Simulation summary

- Na3AgS2 (sodium silver sulfide) (space group No. 72): GGA-PBEsol static k value 7
- AgTlSTe (space group No. 1): PET-OMat-S (machine-learned potential) lowest zone-centre optic mode frequency (negative when imaginary) 23.21 cm⁻¹